Simulation summary

Crystal, Case, Theory, Remark, Result
gas-phase reaction SiH3Br → SiH2 + HBr, -, optB88-vdW//ωB97M-V, the same calculation in ωB97M-V missed its lab check on main-group barriers; the saddle lies below the separated products, activation enthalpy at 298 K (one step) 264.8 kJ/mol
the gas-phase reaction Ta(NtBu)(NEtMe)3 + SiH4 → Ta(NtBu)H(NEtMe)2 + SiH3(NEtMe), -, r2SCAN-D4//PBE0-D3(BJ), not checked against measurements; the saddle lies below the separated products, "activation enthalpy at 298 K (one step, from separated reactants) 40.2 kJ/mol"
gas-phase reaction SiH2Me2 + NH3 → SiHMe2(NH2) + H2, -, ωB97M(2)//PBE0-D3(BJ), not checked against measurements; the barrier from the reactants' complex may be much higher, "activation enthalpy at 298 K (one step, from separated reactants) 173.4 kJ/mol"
gas-phase reaction Ru(C2H5)Cp(CO) + cyclo[NHSiH2NHSiH2] → RuH(cyclo[NSiH2NHSiH2])(C2H5)Cp(CO), second reactant: a molecular model of a silazane ring of two Si; surface modeled: silicon nitride, ωB97M-V//ωB97X-D3(BJ), not checked against measurements; a structure keeps a stray imaginary mode, "activation enthalpy at 298 K (from separated reactants, singlet path) 77.3 kJ/mol"